DFT results

The recoil ejection of HCl from the surface of α-cristobalite SiO2(101) with 4.9 single silanols per nm², then modified (added HCl: 3.7 per nm²) (kick along the outward normal to the group HCl as a whole, which has no covalent bonds to the surface and whose Cl is outermost, 1.63 nm² cell at 0 K, one trajectory after a recoil of 0.7592 eV) was studied in r2SCAN molecular dynamics, where its kinetic energy of the HCl along the normal (at 26.8 fs) equals 0.66 eV, its kinetic energy of the HCl along the normal (at 55.3 fs) equals 0.51 eV, its kinetic energy of the HCl along the normal (at 86.8 fs) equals 0.38 eV, its kinetic energy of the HCl along the normal (at 124.3 fs) equals 0.28 eV, its kinetic energy of the HCl along the normal (at 169.3 fs) equals 0.20 eV and its kinetic energy of the HCl along the normal (at 221.8 fs) equals 0.14 eV.